| Crystal | Symmetry | Theory | High-frequency dielectric constant ε$_{∞}$ (r2SCAN) |
|---|---|---|---|
| tetragonal BiOBr | P4/nmm | DFT (r2SCAN) | 5.93 |
| BiBaO$_{2}$I | Cmcm | DFT (r2SCAN) | 4.36 |
| Na$_{2}$Si$_{3}$O$_{7}$ | C2/c | DFT (r2SCAN) | 2.71 |
| B2S2O9 | C2 | DFT (r2SCAN) | 2.59 |
| ordered Mg$_{0.5}$Zn$_{0.5}$O | P4/mmm | DFT (r2SCAN) | 3.86 |
| K4Ca(CN2)3 | Im-3m | DFT (r2SCAN) | 2.99 |
| K$_{2}$H$_{2}$TeO$_{5}$ | P-1 | DFT (r2SCAN) | 2.46 |
| Na5(N3)Cl4 | C2/m | DFT (r2SCAN) | 2.36 |
| chrysoberyl (Al$_{2}$BeO$_{4}$) | - | DFT (r2SCAN) | 2.99 |
| TlCdCl3 | Pnma | DFT (r2SCAN) | 3.94 |
| CaTlCl$_{3}$ | Cmcm | DFT (r2SCAN) | 3.37 |
| Li$_{2}$OHI | Pnma | DFT (r2SCAN) | 2.68 |